| Formula | Case | Functional | Remark | Result |
|---|---|---|---|---|
| Ge(001) with an overlayer of GeO2 | interstitial H (charge 0; spin moment 1 μB; 2.4 Å into the amorphous GeO2 from the interface; nearest its centre are H at 0.0 Å, O at 1.0 Å and O at 2.2 Å) in a stack | PBEsol on HSE06 geometries | atoms' shifts narrowly missed their lab check; one small model of the interface; the H stays a proton, with its electrons on the stack's own atoms | initial-state O 1s BE with the defect minus that without it, for one atom 1.0 Å from the defect center -0.10 eV; initial-state O 1s BE with the defect minus that without it, for one atom 2.2 Å from the defect center 0.34 eV; initial-state Ge 2p BE with the defect minus that without it, for one atom 2.3 Å from the defect center -0.22 eV; initial-state O 1s BE with the defect minus that without it, for one atom 3.0 Å from the defect center 0.12 eV; defect-induced chemical shift of the oxygen 1s binding energy (initial state, one atom, 3rd highest value among 3 environments at 3.1 Å from the defect centre) -0.15 eV; defect-induced O 1s core-level binding energy shift (initial-state approximation, single atom at 3.1 Å from the defect centre, 2nd highest in value of 3 groups there) 0.04 eV |
| a-Al2O3/a-InGaZnO4 stack | N on O's site with added H (charge +6; 3.7 Å into the amorphous InGaZnO4 from the interface; nearest its centre are O at 0.8 Å, H at 1.1 Å and N at 1.1 Å) in a stack | PBEsol on HSE06 geometries | atoms' shifts narrowly missed their lab check; one small model of the interface; includes a wider rearrangement of the stack; an unsure alignment; atoms move off their sites | initial-state O 1s BE shift due to the defect for the atom with the lower of 2 distinct values 3.6 Å from its center 1.04 eV; defect-induced chemical shift of the oxygen 1s binding energy (initial state, one atom, higher-valued of 2 environments at 3.6 Å from the defect centre) 1.14 eV; initial-state O 1s BE with the defect minus that without it, for one atom 3.7 Å from the defect center 1.59 eV; initial-state In 3d BE with the defect minus that without it, for one atom 3.7 Å from the defect center 0.87 eV; initial-state O 1s BE with the defect minus that without it, for one atom 3.8 Å from the defect center 1.00 eV |
| a-HfO2/1L-WSe2 heterostructure | O dangling bond (backed by one Hf) with Cl in place of the O (charge 0; 1.2 Å into the amorphous HfO2 from the interface; nearest its centre are Cl at 0.0 Å, Hf at 2.4 Å and O at 3.0 Å) in a stack | PBEsol on HSE06+D3(BJ) geometries | atoms' shifts narrowly missed their lab check; one small model of the interface | mean initial-state O 1s core-level shift (CLS) in binding energy due to the defect for 2 atoms at 3.4 Å from its centre (lower in value of 2 inequivalent sets there) 0.03 eV; defect-induced chemical shift of the oxygen 1s binding energy (initial state, one atom, higher-valued of 2 environments at 3.4 Å from the defect centre) 0.08 eV; initial-state O 1s BE with the defect minus that without it, for one atom 3.5 Å from the defect center -0.04 eV; initial-state Se 3d BE with the defect minus that without it, for one atom 3.7 Å from the defect center -0.04 eV; initial-state Hf 4f BE with the defect minus that without it, for one atom 3.7 Å from the defect center -0.04 eV; initial-state Hf 4f BE with the defect minus that without it, for one atom 3.8 Å from the defect center 0.00 eV |
| TiN(001)/m-HfO2(010)/TiN(001) stack | interstitial O (4.1 Å into the monoclinic HfO2(010) from the electrode's outer plane; nearest its centre are O at 0.0 Å, Hf at 1.9 Å and Hf at 2.0 Å) in a stack | PBEsol on r2SCAN geometries | atoms' shifts narrowly missed their lab check; one small model of the interface; the stack has a lower, rebuilt form; includes a wider rearrangement of the stack; atoms move off their sites | initial-state ΔBE(O 1s) due to the defect (single atom, highest ΔBE of 3 site types 2.8 Å from defect center) 0.52 eV; initial-state O 1s BE with the defect minus that without it, for one atom 2.9 Å from the defect center -0.39 eV; initial-state O 1s BE with the defect minus that without it, for one atom 3.0 Å from the defect center -0.82 eV; initial-state O 1s BE with the defect minus that without it, for one atom 3.3 Å from the defect center -0.18 eV; initial-state O 1s BE with the defect minus that without it, for one atom 3.4 Å from the defect center -0.20 eV; initial-state O 1s BE with the defect minus that without it, for one atom 3.5 Å from the defect center -0.21 eV |
| Si(001) with an overlayer of SiO2 | Si dangling bond (backed by three O) with Sb in place of the Si (charge 0; 3.0 Å into the amorphous SiO2 from the interface; nearest its centre are Sb at 0.0 Å, O at 1.9 Å and O at 1.9 Å) in a stack | PBEsol on HSE06 geometries | atoms' shifts narrowly missed their lab check; one small model of the interface | initial-state O 1s BE shift due to the defect for the atom with the lower of 2 distinct values 1.9 Å from its center -0.30 eV; defect-induced chemical shift of the oxygen 1s binding energy (initial state, one atom, higher-valued of 2 environments at 1.9 Å from the defect centre) -0.22 eV; initial-state O 1s BE with the defect minus that without it, for one atom 2.0 Å from the defect center -0.25 eV; initial-state Si 2p BE with the defect minus that without it, for one atom 3.3 Å from the defect center -0.23 eV; initial-state Si 2p BE with the defect minus that without it, for one atom 3.4 Å from the defect center -0.20 eV; initial-state O 1s BE with the defect minus that without it, for one atom 3.5 Å from the defect center 0.13 eV |
| orthorhombic Hf0.5Zr0.5O2(100) slab supported on non-crystalline SiO2 | O vacancy with 2 La in place of Hf and Zr beside it (charge -2; 0.8 Å into the orthorhombic Hf0.5Zr0.5O2 from the interface; nearest its centre are La at 1.7 Å, O at 1.9 Å and La at 1.9 Å) in a stack | PBEsol on HSE06 geometries | atoms' shifts narrowly missed their lab check; one small model of the interface; the alloy is an ordered stand-in | initial-state O 1s BE with the defect minus that without it, for one atom 4.6 Å from the defect center -0.61 eV |
| a-Al2O3/a-SiO2 stack | O vacancy (charge 0; 3.7 Å into the amorphous Al2O3 from the interface; nearest its centre are Al at 1.5 Å, Al at 1.6 Å and Al at 1.8 Å) in a stack | PBEsol on HSE06 geometries | atoms' shifts narrowly missed their lab check; one small model of the interface | defect-induced O 1s core-level binding energy shift (initial-state approximation, single atom at 2.7 Å from the defect centre, 2nd highest in value of 3 groups there) 0.04 eV; initial-state ΔBE(O 1s) due to the defect (single atom, highest ΔBE of 3 site types 2.7 Å from defect center) 0.17 eV; initial-state O 1s BE shift due to the defect for the atom with the lower of 2 distinct values 2.8 Å from its center -0.06 eV; defect-induced chemical shift of the oxygen 1s binding energy (initial state, one atom, higher-valued of 2 environments at 2.8 Å from the defect centre) 0.08 eV; initial-state Al 2p BE with the defect minus that without it, for one atom 2.8 Å from the defect center 0.02 eV; initial-state O 1s BE with the defect minus that without it, for one atom 2.9 Å from the defect center -0.06 eV |
| amorphous SiO2 capacitor with W(110) electrodes and 1.8 excess O atoms per nm² | O vacancy (1.7 Å into the amorphous SiO2 from the electrode's outer plane; nearest its centre are Si at 1.1 Å, O at 1.9 Å and W at 2.0 Å) in a stack | PBEsol on r2SCAN geometries | atoms' shifts narrowly missed their lab check; one small model of the interface; the stack has a lower, rebuilt form | initial-state O 1s BE with the defect minus that without it, for one atom 3.9 Å from the defect center -0.02 eV; initial-state O 1s BE shift due to the defect for the atom with the lower of 2 distinct values 4.0 Å from its center -0.07 eV; defect-induced chemical shift of the oxygen 1s binding energy (initial state, one atom, higher-valued of 2 environments at 4.0 Å from the defect centre) 0.00 eV |
| a-HfO2/1L-MoS2 heterostructure | O vacancy (charge +2; 1.1 Å into the amorphous HfO2 from the interface; nearest its centre are O at 1.1 Å, Hf at 1.9 Å and Hf at 2.5 Å) in a stack | PBEsol on HSE06+D3(BJ) geometries | atoms' shifts narrowly missed their lab check; one small model of the interface; the defect has rebonded away from its first site | initial-state O 1s BE with the defect minus that without it, for one atom 1.1 Å from the defect center 1.04 eV; initial-state Hf 4f BE with the defect minus that without it, for one atom 1.9 Å from the defect center 0.87 eV; initial-state Hf 4f BE with the defect minus that without it, for one atom 2.5 Å from the defect center 0.87 eV; initial-state O 1s BE with the defect minus that without it, for one atom 2.7 Å from the defect center 0.55 eV; initial-state S 2p BE with the defect minus that without it, for one atom 2.9 Å from the defect center 0.27 eV; initial-state O 1s BE with the defect minus that without it, for one atom 3.0 Å from the defect center 0.38 eV |
| a-HfO2/a-InGaZnO4 stack | O vacancy (charge 0; 0.9 Å into the amorphous InGaZnO4 from the interface; nearest its centre are Ga at 1.5 Å, Ga at 1.8 Å and O at 2.2 Å) in a stack | PBEsol on HSE06 geometries | atoms' shifts narrowly missed their lab check; one small model of the interface | initial-state O 1s BE with the defect minus that without it, for one atom 2.6 Å from the defect center 0.05 eV; initial-state O 1s BE shift due to the defect for the atom with the lower of 2 distinct values 2.7 Å from its center -0.28 eV; defect-induced chemical shift of the oxygen 1s binding energy (initial state, one atom, higher-valued of 2 environments at 2.7 Å from the defect centre) 0.36 eV; initial-state O 1s BE with the defect minus that without it, for one atom 2.8 Å from the defect center 0.06 eV; initial-state O 1s BE with the defect minus that without it, for one atom 2.9 Å from the defect center -0.05 eV; initial-state O 1s BE with the defect minus that without it, for one atom 3.0 Å from the defect center 0.07 eV |
| 4H-SiC with a nitrided SiO2 dielectric on its polar faces | O vacancy (charge +2; 5.4 Å into the amorphous SiO2 from the interface at the C face (000-1) of 4H-SiC; nearest its centre are Si at 2.5 Å, O at 2.5 Å and O at 2.5 Å) in a stack | PBEsol on HSE06 geometries | atoms' shifts narrowly missed their lab check; one small model of the interface; not converged with the cell's size | initial-state O 1s BE with the defect minus that without it, for one atom 2.8 Å from the defect center 0.61 eV; initial-state O 1s BE with the defect minus that without it, for one atom 3.0 Å from the defect center 1.05 eV; initial-state Si 2p BE with the defect minus that without it, for one atom 3.5 Å from the defect center 0.65 eV; initial-state contribution to the defect-induced O 1s binding-energy shift ΔEB, averaged over 2 atoms at a distance of 3.8 Å from the defect center 0.40 eV; initial-state Si 2p BE with the defect minus that without it, for one atom 3.8 Å from the defect center 0.41 eV; initial-state Si 2p BE with the defect minus that without it, for one atom 4.0 Å from the defect center 0.76 eV |
| amorphous InGaZnO4 with an amorphous SiO2 overlayer (model #2) | interstitial H (charge +1; 2.8 Å into the amorphous SiO2 from the interface; nearest its centre are H at 0.0 Å, O at 1.0 Å and Si at 2.3 Å) in a stack | PBEsol on HSE06 geometries | atoms' shifts narrowly missed their lab check; one small model of the interface | initial-state O 1s BE with the defect minus that without it, for one atom 3.6 Å from the defect center 0.46 eV; initial-state O 1s BE with the defect minus that without it, for one atom 3.7 Å from the defect center 0.43 eV; initial-state Si 2p BE with the defect minus that without it, for one atom 3.8 Å from the defect center 0.56 eV; initial-state O 1s BE with the defect minus that without it, for one atom 3.8 Å from the defect center 0.57 eV |
| amorphous Al2O3 on amorphous In3GaZn2O8 | O vacancy with added NH (charge +6; 0.6 Å into the amorphous In3GaZn2O8 from the interface; nearest its centre are H at 0.5 Å, N at 0.5 Å and O at 1.6 Å) in a stack | PBEsol on HSE06 geometries | atoms' shifts narrowly missed their lab check; one small model of the interface; includes a wider rearrangement of the stack; an unsure alignment; atoms move off their sites; the passivant doesn't stay bonded at the defect | mean initial-state O 1s core-level shift (CLS) in binding energy due to the defect for 2 atoms at 1.6 Å from its centre (lower in value of 2 inequivalent sets there) 3.45 eV; defect-induced chemical shift of the oxygen 1s binding energy (initial state, one atom, higher-valued of 2 environments at 1.6 Å from the defect centre) 3.65 eV; initial-state O 1s BE with the defect minus that without it, for one atom 2.5 Å from the defect center 0.22 eV; initial-state Al 2p BE with the defect minus that without it, for one atom 3.0 Å from the defect center 0.78 eV; initial-state Ga 2p BE shift due to the defect for the atom with the lower of 2 distinct values 3.0 Å from its center 1.58 eV; defect-induced chemical shift of the gallium 2p binding energy (initial state, one atom, higher-valued of 2 environments at 3.0 Å from the defect centre) 1.66 eV |
| a-La2O3/a-HfO2 stack | O vacancy (charge +2; 3.5 Å into the amorphous La2O3 from the interface; nearest its centre are O at 2.2 Å, O at 2.4 Å and La at 2.6 Å) in a stack | PBEsol on HSE06 geometries | atoms' shifts narrowly missed their lab check; one small model of the interface; includes a wider rearrangement of the stack | initial-state contribution to the defect-induced O 1s binding-energy shift ΔEB, averaged over 3 atoms at a distance of 3.1 Å from the defect center 0.15 eV; initial-state O 1s BE with the defect minus that without it, for one atom 3.5 Å from the defect center 0.19 eV; initial-state O 1s BE with the defect minus that without it, for one atom 3.8 Å from the defect center 0.16 eV; initial-state O 1s BE with the defect minus that without it, for one atom 3.9 Å from the defect center 0.24 eV; initial-state contribution to the defect-induced O 1s binding-energy shift ΔEB, averaged over 2 atoms at a distance of 4.0 Å from the defect center 0.17 eV; initial-state La 3d BE with the defect minus that without it, for one atom 4.1 Å from the defect center 0.37 eV |
| HfO2/SiO2 bilayer on (001)-oriented Si0.75Ge0.25 epitaxially strained to the Si lattice | Si dangling bond (backed by two Ge and one O) with Al in place of the Si (charge 0; 0.7 Å into the Si0.75Ge0.25 from the Si0.75Ge0.25/SiO2 interface at the channel's lower face; nearest its centre are Al at 0.0 Å, O at 1.7 Å and Ge at 2.4 Å) in a stack | PBEsol on HSE06 geometries | atoms' shifts narrowly missed their lab check; one small model of the interface; the alloy is an ordered stand-in | initial-state O 1s BE with the defect minus that without it, for one atom 1.7 Å from the defect center -0.49 eV; initial-state contribution to the defect-induced Ge 2p binding-energy shift ΔEB, averaged over 2 atoms at a distance of 2.4 Å from the defect center -0.10 eV; initial-state Si 2p BE with the defect minus that without it, for one atom 3.0 Å from the defect center -0.19 eV; initial-state Si 2p BE with the defect minus that without it, for one atom 3.4 Å from the defect center 0.06 eV; initial-state Si 2p BE with the defect minus that without it, for one atom 3.6 Å from the defect center 0.02 eV; initial-state Si 2p BE with the defect minus that without it, for one atom 3.9 Å from the defect center -0.01 eV |
| Al2O3 on 4H-SiC(0001) | O vacancy (charge +2; 5.3 Å into the amorphous Al2O3 from the interface at the C face (000-1) of 4H-SiC; nearest its centre are Al at 2.0 Å, O at 2.2 Å and O at 2.5 Å) in a stack | PBEsol on HSE06 geometries | atoms' shifts narrowly missed their lab check; one small model of the interface; includes a wider rearrangement of the stack | initial-state O 1s BE with the defect minus that without it, for one atom 3.3 Å from the defect center 0.25 eV; initial-state O 1s BE shift due to the defect for the atom with the lower of 2 distinct values 3.4 Å from its center 0.34 eV; defect-induced chemical shift of the oxygen 1s binding energy (initial state, one atom, higher-valued of 2 environments at 3.4 Å from the defect centre) 0.91 eV; initial-state Al 2p BE with the defect minus that without it, for one atom 3.5 Å from the defect center 0.51 eV; initial-state O 1s BE with the defect minus that without it, for one atom 3.6 Å from the defect center 0.50 eV |